First-principles data

formula	symmetry	system	theory	remark	result	observed
orthorhombic AuPtMgLiSb₂	Pmm2, no. 25	-	r2SCAN+rVV10, for the best-conducting or the mean polarisation	above a zero of ε1 at 2.35 eV that is too damped to count	lowest plasmon excitation energy (polarization-averaged or polarized along the best-conducting direction) 14.59 eV	-
SrLaMnNbO6	Pc	(10-1) surface	r2SCAN+U	-	surface energy per unit area 1.19 J/m^2	-
cubic Ni₇Sr₈H₂₄	Pm3̄m, no. 221	-	r2SCAN	-	minimum ħω_p over polarizations 3.47 eV; second-highest principal plasma energy divided by the highest 1; solar-weighted absorptance of a planar surface 49 %; T_vis (daylight, 200 nm thick film) 3 %; −ε′/ε″ (555 nm) 0.00; optical reflectivity at a wavelength of 555 nm 11 %	-
orthorhombic CoMnEr	Imma, no. 74	-	r2SCAN	-	shear modulus G 31 GPa; Young's modulus (Y) 85 GPa	-
Gd9Ti6TaO28	P1	-	r2SCAN	-	volume per atom 12.5 A^3/atom	-
hexagonal VAuS₂	P6₃/mmc, no. 194	-	r2SCAN	-	shear modulus G 51 GPa; Young's modulus (Y) 127 GPa	-
(010) α-VNaO₃ surface	-	-	r2SCAN	-	surface energy per unit area 0.40 J/m^2	-
inverse perovskite Sr₃GeO	Pnma, no. 62	-	r2SCAN	-	bulk modulus B 49 GPa	-
rhombohedral MoLiO₂	R3̄m, no. 166	-	r2SCAN+U, Reuss's bound at 300 K	-	Reuss bound on the bulk modulus at room temperature calculated with r²SCAN+U 91.0 GPa	-
cubic ordered Sr₀.₇₅Ca₀.₂₅O	Pm3̄m, no. 221	-	DD-r2SCANH with spin-orbit coupling	-	smallest vertical gap relative to the band gap Eg, both from DD-r2SCANH 0.00 eV	-
orthorhombic BeB₂	Cmcm, no. 63	-	r2SCAN	-	heat of formation -0.11 eV per atom	BeB2 (phase not stated): formation enthalpy -15.5 kcal/mol, or -0.224 eV/atom (298 K)
hexagonal SnCsAs	P6₃mc, no. 186	-	r2SCAN	-	calculated lowest direct bandgap 0.56 eV	-
MgAl2Si2	P-3m1	-	r2SCAN+rVV10	-	magnetic moment 0.00 Bohr magnetons per atom	-
tetragonal AlCu₃Si₂B₁₂	P4₂/mmc, no. 131	-	r2SCANh	-	volume per atom 9.4 A^3/atom	-
rhombohedral Mg₃Ge₂	R3̄c, no. 167	-	r2SCAN	-	density 3.55 g/cm³; ΔE vs. competing phases 110 meV per atom; atomization energy per atom 2.78 eV per atom; electronic density of states at the Fermi level N(EF) 0.11 per eV per atom	-
tetragonal Al₅Cu₂Mn₄CrSi₆	P4mm, no. 99	gap: HSE06	Meep, on r2SCAN	-	mask ΔBF between two pitches 7.1 nm; image contrast of the mask's dense lines 91.7 %	-